When an In atom (bonded to 5 O at 2.00 to 2.65 Å) in a-InGaZnO₄ (low density, 5.24 g/cc) (pristine, quenched model 8) is calculated with r²SCAN with semicore states (remark: such values missed their lab check, which had only other elements; a learned potential made the glass), the quadrupole coupling C_Q of ¹¹⁵In is -375 MHz.